Computed values

According to rVV10, trigonal Sn$_2$SSe$_2$Te (space group P3m1, no. 156) (remark: without LO-TO splitting) has a highest optical phonon frequency at Γ of 264 1/cm. At the SevenNet-0 (machine-learned potential) level, Si2ClF5 (space group I4mm) (remark: doubtful: it relaxed to a cell whose proportions differ from the given one's by over 8%; without LO-TO splitting) shows a highest optical phonon frequency at Γ of 839 1/cm. According to PBEsol, orthorhombic BaYCuS$_3$ (space group Cmcm, no. 63) (under +3.38% shear between [001] and [010]) (remark: without LO-TO splitting) has a highest optical phonon frequency at Γ of 318 1/cm. At the PET-MAD-S 1.6 (machine-learned potential) level, monoclinic BaAgBiSe$_3$ (space group P2$_1$/m, no. 11) (remark: without LO-TO splitting) shows a highest optical phonon frequency at Γ of 157 1/cm. At the r2SCAN level, rhombohedral Ca$_2$Rh$_3$As (space group R$\bar{3}$m, no. 166) (ε$_{biax}$ = -0.5% in the (0001) plane) (remark: without LO-TO splitting) shows a highest optical phonon frequency at Γ of 271 1/cm. At the HSE06 level, K2CoF2Br2 (space group C2/m) (remark: without LO-TO splitting) shows a highest optical phonon frequency at Γ of 466 1/cm. At the HSE06 level, Ni6AlSi (space group P4/mmm) (remark: doubtful; without LO-TO splitting) shows a highest optical phonon frequency at Γ of 340 1/cm. According to r2SCAN, hexagonal W$_2$N (space group P6$_3$/mmc, no. 194) (ε$_{biax}$ = +4.5% in the (10$\bar{1}$0) plane) (remark: without LO-TO splitting) has a highest optical phonon frequency at Γ of 489 1/cm. At the HSE06 level, hexagonal RbYS$_2$ (space group P6$_3$/mmc, no. 194) (under biaxial strain of +2.25% in the (10$\bar{1}$0) plane, other dimensions fixed) (remark: without LO-TO splitting) shows a highest optical phonon frequency at Γ of 305 1/cm. At the PBEsol level, LuTaO4 (space group Cmc21) (remark: without LO-TO splitting) shows a highest optical phonon frequency at Γ of 911 1/cm. According to PBEsol, L12-ordered Fe$_3$Pt (under biaxial strain of +2.4% in the (110) plane, other dimensions fixed) (remark: without LO-TO splitting) has a highest optical phonon frequency at Γ of 268 1/cm. At the HSE06 level, orthorhombic B19 TiNi (remark: without LO-TO splitting) shows a highest optical phonon frequency at Γ of 280 1/cm.